Calculated properties

- SnZn$_2$S$_4$ (I$\bar{4}$2m): r2SCAN mean atomic volume 22.5 A^3/atom
- Ba2PBr (R-3m): r2SCAN+rVV10 mean atomic volume 36.8 A^3/atom
- Ca2PI (R-3m): r2SCAN+rVV10 formation energy -1.65 eV/atom
- Sr$_2$SbCl (R$\bar{3}$m): r2SCAN+rVV10 formation energy -1.83 eV/atom
- vacancy-ordered double perovskite HfCs$_2$Br$_6$: r2SCAN+rVV10 theoretical VBM–CBM gap 3.60 eV
- vacancy-ordered double perovskite SnCs$_2$Cl$_6$: HSE06 theoretical min. direct gap 3.94 eV; vs expt.: band gap = 3.9 eV (vacancy-ordered double perovskite)
- Mg2NbN3 (Cmc21): r2SCAN magnetization M 0.00 μB per atom
- Mn$_4$ZrSi$_2$ (P4$_2$/mnm): r2SCAN mean atomic volume 14.2 A^3/atom
- Ba$_2$PI (R$\bar{3}$m): HSE06 theoretical VBM–CBM gap 1.91 eV
- InScSe$_2$ (R$\bar{3}$m): r2SCAN+rVV10 magnetization M 0.00 μB per atom
- vacancy-ordered double perovskite SnK$_2$Cl$_6$ (Fm$\bar{3}$m): r2SCAN+rVV10 modulus of rigidity (G) 10.2 GPa, tensile modulus 26.2 GPa
- AgGa2Te3I (Cm): r2SCAN+rVV10 density ρ 5.53 g/cm³, energy above the lowest-energy combination of other phases 22 meV/atom, energy of cohesion 2.96 eV/atom